Crystal & Symmetry & Case & Functional & Remark & Result \\
\hline
OH-terminated amorphous Ta$_{2}$O$_{5}$ (restructured, HCl uptake of 3.1 molecules nm⁻²) & - & removal of one surface atom as H2O(g), 1.27 nm² surface cell & HSE06//r²SCAN+rVV10 & not checked against measurements; an upper bound; one patch of a glass that a learned potential made; the starting surface has a lower form & removal energy (at the easiest site found, with any ligands taken from the surface) 0.66 eV \\
amorphous In-Ga-Zn-O (In:Ga:Zn = 2:1:2) & - & Zn atom (bonded to 4 O and 1 H; to 4 O without the defect; 1.83 Å from the defect) at interstitial H (charge -1; as H on metal; nearest metals Zn at 1.7 Å, Zn at 1.8 Å, In at 3.0 Å, Ga at 3.0 Å and In at 3.2 Å) & r2SCAN meta-GGA & such values missed their lab check; a learned potential made the glass; usually not the lowest form at this charge & quadrupole coupling C_Q of ⁶⁷Zn -19.1 MHz; field-gradient asymmetry η 0.83 \\
MgZnO$_{2}$ (Pmc21) with W replacing 12.5% of the Zn atoms, i.e. 2.6×10²¹ W atoms per cm³ & - & chemically ordered alloy, neutral supercell dopants, host r2SCAN lattice constants, m site symmetry, SOC neglected & r2SCAN meta-GGA & not checked against measurements; the host is distorted throughout the cell; another form is close in energy, and other methods may prefer it; the valence band edge is ill-defined & mean energy of the lowest majority-spin W d level in the conduction band (above the valence band edge) 4.27 eV; bottom of the lowest majority-spin W d level in the conduction band (above the valence band edge) 4.02 eV; top of the lowest majority-spin W d level in the conduction band (above the valence band edge) 4.53 eV; filling of the lowest majority-spin W d level in the conduction band 0.0 %; share on W of the lowest majority-spin W d level in the conduction band 57 % \\
monoclinic HfO$_{2}$ (P21/c) alloyed with Ca and Ta at 6.25% and 12.5% of the metal sites, respectively & - & fully relaxed, single Hf$_{26}$Ta$_{4}$Ca$_{2}$O$_{64}$ SQS & r²SCAN+rVV10 & - & density 9.810 g/cm³; effective polar phonon frequency 341 cm-1 \\
AlN (aluminum nitride) & - & lithium replacing aluminum neighboring scandium replacing aluminum, charge 0, spin 1, about Cs symmetry, nucleus: N with 2 Al at 1.83 Å, 1 Li at 1.96 Å and 1 Sc at 2.02 Å, 3.17 Å from the atom with the most spin & DD-PBE0 on HSE06 geometries & - & isotropic ¹⁴N hyperfine coupling a 5.92 MHz; axial ¹⁴N hyperfine coupling b (A∥ = a + 2b) 3.91 MHz; quadrupole coupling eQVzz/h of ¹⁴N -1.43 MHz; net spin on the atom (in its Voronoi cell) 0.178 electrons \\
Ge & - & substitutional mercury dopant, at the measured lattice, charge -1, spin 1/2, about Cs symmetry, nucleus: Ge with 4 Ge at 2.44 to 2.46 Å, 6.23 Å from the atom with the most spin, mean of 2 alike & DD-PBE0 on HSE06 geometries & probably depends on the cell's size; sensitive to the k-mesh & net spin on the atom (in its Voronoi cell) 0.028 electrons \\
amorphous HfO2 with 6.7 OH per nm², then modified (added HCl: 3.3 per nm²) & - & recoil ejection of HfCl(OH2) from the surface, kick along the outward normal to the group fragment of 1 Hf, 1 Cl, 1 O and 2 H as a whole, which has 5 Hf-O bonds to the surface and whose Hf lies 2.37 Å below the highest atom, 1.19 nm² cell at 0 K, one trajectory after a recoil of 11.6 eV & r²SCAN molecular dynamics & may be off, as the trajectory didn't conserve energy well; a learned potential made the glass & gain in potential energy (at 17.8 fs) 1.73 eV; gain in potential energy (at 37.3 fs) 3.82 eV; gain in potential energy (at 61.3 fs) 5.74 eV; gain in potential energy (at 94.3 fs) 7.04 eV; gain in potential energy (at 140.8 fs) 7.72 eV; gain in potential energy (at 206.8 fs) 8.35 eV \\
interstitial O near the interface of amorphous Al2O3 on bixbyite In2O3(001) & - & 2.7 Å into the amorphous Al2O3 from interface 2, bonded to 1 Al + 1 In + 1 O at charge +2, bonded to 2 Al + 2 In at charge -2 & HSE06 hybrid DFT & one site in one model; one charge is only metastable; includes a wider rearrangement of the stack; the defect moves or rebonds away from this site; not converged with the cell's size; its depth differs with its charge; this method missed its lab check & transition level above valence band of bixbyite In2O3 (0/-2) 2.62 eV; transition level below conduction band of bixbyite In2O3 (0/-2) -0.02 eV; transition level above valence band of amorphous Al2O3 (0/-2) 2.27 eV; transition level below conduction band of amorphous Al2O3 (0/-2) 3.17 eV \\
ordered Hf$_{0.5}$Zr$_{0.5}$O$_{2}$ & Pc & aluminum replacing zirconium neighboring tungsten replacing hafnium, polar orthorhombic phase, Hf and Zr in alternate (001) planes, charge 0, spin 1/2, about C1 symmetry, nucleus: Hf with 7 O at 2.03 to 2.35 Å, 3.51 Å from the atom with the most spin & HSE06 hybrid DFT & hardly checked against measurements for such a metal; the isotropic part lacks core polarization & isotropic ¹⁷⁷Hf hyperfine coupling a 17.2 MHz; axial ¹⁷⁷Hf hyperfine coupling b (A∥ = a + 2b) 0.80 MHz \\
ordered inverse spinel Zn$_{2}$SnO$_{4}$ & P4$_{1}$22 & indium replacing tin & DD-RSH-CAM & - & distance from the In atom to its nearest neighbour, O (charge +1) 2.07 Å; displacement of the In atom from the lattice site (charge +1) 0.27 Å; distance from the In atom to its nearest neighbour, O (charge 0) 2.08 Å; displacement of the In atom from the lattice site (charge 0) 0.06 Å; distance from the In atom to its nearest neighbour, O (charge -1) 2.09 Å; displacement of the In atom from the lattice site (charge -1) 0.03 Å \\
2H-MoTe2 (P63/mmc) with I on 1% of the Te sites (2.6×10²⁰ cm⁻³) & - & bulk layered crystal, periodic array of neutral dopants, at the undoped r2SCAN+rVV10 lattice, no spin-orbit coupling & r²SCAN on r²SCAN+rVV10 geometries & not checked against measurements & band velocity relative to the undoped band's (corrected for the array's band folding, at the Fermi surface) 1; spectral weight kept by the unfolded band (at the Fermi surface) 96 %; share of the band on I (at the Fermi surface) 0.3 %; share of the band on the replaced atom before doping (at the Fermi surface) 0.2 % \\
a-MgSiO$_{3}$ & - & one Kr atom, energetically preferred site in one glass model, centered 2.69 Å from the nearest atom of the unperturbed network, closest approach Kr–O at 2.85 Å, guest at rest & r²SCAN+rVV10 & a learned potential made the glass; bonds of the glass change; counted from a lower form of the glass & Bader charge of Kr 0.00 e; largest displacement of an atom of the glass 1.08 Å; strain energy of the glass 0.09 eV \\
α-quartz SiO2 & P3221 & Sn on Si's site next to interstitial Li, in its lowest form at each charge & HSE06 hybrid DFT & the supercell may bias an open shell's anisotropy; not checked against measurements & change in formation energy at a hydrostatic volume change of -1.5% (charge 0) 109 meV; change in formation energy at a hydrostatic volume change of +1.5% (charge 0) -106 meV; change in formation energy at -2% biaxial strain in the (001) plane (charge 0) 281 meV; change in formation energy at -1% strain under uniaxial stress along [100] in the most favourable orientation (charge 0) 36 meV; change in formation energy at +1% strain under uniaxial stress along [100] in the most favourable orientation (charge 0) -126 meV \\
O interstitial near the amorphous HfO$_{2}$/amorphous InGaZnO$_{4}$ interface & - & 3.8 Å into the amorphous HfO2 from interface 1, bonded to 3 Hf at charge +2, bonded to 1 Ga + 2 Hf + 1 In at charge -2, Fermi level at the VBM of amorphous InGaZnO4, against O2 molecules & HISS & one site in one model; its depth differs with its charge; not checked against measurements & formation energy (charge -2) 5.70 eV \\
MoC & P-6m2 & K migration by the vacancy mechanism, on Mo's site, paired with a vacancy of Mo & RPBE on r²SCAN geometries & not checked against measurements; activation energies built on it missed their lab check & migration barrier (in all three dimensions) 4.47 eV; top of the highest hop in which the guest moves (above the lowest guest-vacancy pair) 4.47 eV \\
gaseous SeH(SMe) & - & name: hydrido(methanethiolato)selenium & binary-encounter-Bethe (BEB) theory on G0W0 levels//ωB97X-D3(BJ) & this method missed its lab check & peak total electron-impact ionization cross section 12.1 Å² \\
amorphous In-Ga-Zn oxide (In:Ga:Zn = 1:1:2) & - & O atom (bonded to 1 In and 2 Ga; 2.77 Å from the defect) at an O vacancy holding two H (charge 0; as two H on metals; the missing O was bonded to 1 Ga and 2 Zn; nearest metals Ga at 1.9 Å, Zn at 1.9 Å, Zn at 2.1 Å, Zn at 3.1 Å and Ga at 3.3 Å) & r2SCAN meta-GGA & such values missed their lab check; a learned potential made the glass & quadrupole coupling C_Q of ¹⁷O 5.77 MHz; field-gradient asymmetry η 0.07 \\
H-Si(110) surface with each top Si atom singly terminated & - & etch step (*Si)(*SiH)SiI2 → the surface without it + SiI2(g) (SiI2 leaving; once the site has reacted with 1 HI), 1.25 nm² surface cell & r²SCAN+rVV10 & - & zero-point correction to the activation barrier -0.06 eV; zero-point correction to the reaction energy (to the separated products) -0.04 eV \\
B–O hydrolysis assisted by NH$_{3}$(aq) in borosilicate glass modeled as the B(OH)F–OSi(OH)$_{3}$ cluster & - & 3 additional explicit H₂O, etchant at 1 mol L⁻¹, associative reaction path & LC-ωPBE-D3(BJ)/SMD//B3LYP-D4 & this method missed its lab check; in ωB97M-V/SMD it lies below a neighboring minimum, so is no barrier from that side & Gibbs energy of the second transition state relative to the separated reactants (H transfer, 25 °C) -8.1 kJ/mol \\
cubic BN (F-43m) with Ge on 1.56% of the N sites (1.3×10²¹ cm⁻³) & - & periodic array of neutral dopants, at the undoped r2SCAN lattice, site symmetry 3m, no spin-orbit coupling & r2SCAN meta-GGA & not checked against measurements; another form is close in energy, and other methods may prefer it & magnetic moment per dopant 1 μB; magnetic moment on Ge 0.29 μB; magnetic moment on Ge's neighbors 0.28 μB \\
Al$_{2}$O$_{3}$/Al$_{0.25}$Ga$_{0.75}$N(0001) interface & - & Al atom (bonded to 1 H at 1.60 Å and 3 O at 1.72 to 1.80 Å; bonded to the added H; 4.3 Å into the amorphous Al2O3 from the interface at the Ga face (0001) of Al0.25Ga0.75N) at interstitial H (charge -1; 3.4 Å into the amorphous Al2O3 from the interface at the Ga face (0001) of Al0.25Ga0.75N) in a stack & PBEsol ΔSCF on HSE06 geometries & atoms' shifts narrowly missed their lab check; one small model of the interface; the glass has partly ordered; the frozen core made Al's shifts 12% off in test molecules; includes this model's interface dipole & core-level Al 2p binding-energy shift (relative to the mean line inside the Al0.25Ga0.75N without the defect) 0.92 eV; initial-state part of the Al 2p shift (relative to the mean line inside the Al0.25Ga0.75N without the defect) 0.34 eV; final-state (screening) part of the Al 2p shift (relative to the mean line inside the Al0.25Ga0.75N without the defect) 0.58 eV \\
AlP (F-43m) at a substitutional Ge doping level of 7.6×10²⁰ cm⁻³ (Al-site dopant fraction x = 3.12%) & - & periodic dopants in the neutral charge state, lattice vectors of the r2SCAN-relaxed undoped host, spin-orbit effects omitted & HSE06 on r²SCAN geometries & not checked against measurements; its carriers are neither clearly free nor bound & mean energy of the majority-spin Ge s level in the conduction band (above the valence band edge) 2.39 eV; bottom of the majority-spin Ge s level in the conduction band (above the valence band edge) 2.39 eV; top of the majority-spin Ge s level in the conduction band (above the valence band edge) 2.39 eV; filling of the majority-spin Ge s level in the conduction band 99 %; share on Ge of the majority-spin Ge s level in the conduction band 29 % \\
GaN (gallium nitride) & - & lithium replacing gallium, neutral defect with 2 unpaired electrons & r2SCAN meta-GGA & sensitive to a small gap between the defect's levels & stretching force constant between Li and N (the nearest N) 1.7 eV/Å²; stretching force constant between Li and N (the 2nd nearest N) 1.1 eV/Å²; stretching force constant between Li and N (the 3rd to 4th nearest N) 0.5 eV/Å² \\
β-Si3N4(0001) with 6.0 OH and 6.0 NH per nm² & - & N atom (in C16H40N4Ta, which has no bond to the surface; bonded to 2 C and Ta; one of 2 alike) of reacted Ta(NtBu)(NEt2)3 (turned into C16H40N4Ta (with H from the slab, with no bond to the surface)), coverage 0.67 per nm² & PBEsol ΔSCF on r²SCAN+rVV10 geometries & its lab check passed, but had no case like this; the surface is metastable, as it has a lower form; other products may be lower & core-level N 1s binding energy (from the vacuum level of the adsorbate-free surface, calibrated to one measured line) 404.09 eV; core-level N 1s binding-energy shift (relative to the substrate's own line) 1.17 eV \\